At the PBE level, CdZnTe2 (space group Pmm2, no. 25) shows a hole eff. mass (directional harmonic avg.) of 0.154 m_0.
At the RPBE level, MgZn3O4 (space group P3m1, no. 156) (-1.2% biaxial strain in the (0001) plane) (remark: doubtful: the differences between the cells may be largely numerical noise or rounding) shows a hole eff. mass (directional harmonic avg.) of 0.872 m_0.
At the LDA level, NbVO5 (space group Cm, no. 8) (+1.6% biaxial strain in the (001) plane) shows a hole eff. mass (directional harmonic avg.) of 2.089 m_0.
At the LDA level, ScAl5N6 (space group R3) (remark: doubtful) shows a hole eff. mass (directional harmonic avg.) of 0.796 m_0.